Within r²SCAN+rVV10, La3Se2S (Immm) is found to have a mean Bader basin volume (La) of 23.2 Å³, a mean Bader basin volume (Se) of 32.2 Å³ and a mean Bader basin volume (S) of 28.8 Å³.
Within r2SCAN, MnCo2Ni8 (C2/m) is found to have a magnetisation of 1.28 T and a spin polarisation at Fermi level of -64 %.
BaLaF5 (P4/mmm) was studied in r²SCAN shifted to the HSE06 gap, where its onset of direct absorption at 1 per μm equals 8.14 eV, its calculated onset above band gap equals 0.05 eV, its onset of direct absorption at 10 per μm equals 8.31 eV, its direct absorption at 589 nm equals 0.00 per μm and its efficiency of an ideal solar cell 0.5 μm thick by direct absorption equals 0.0 %.
AcSc(PO4)2 (P-3m1) was studied in r2SCAN, where its formation energy equals -3.2 eV per atom.